First-principles data

r2SCAN with spin–orbit coupling predicts that Rb₃InP₂ (P1̄, no. 2) has a valence-band spin-splitting energy of 0.00 meV, a spin-splitting parameter α of the valence band of 0.00 eV Å, a conduction-band spin splitting Δ_c of 0.00 meV and a k-linear conduction-band spin-splitting coefficient of 0.00 eV Å.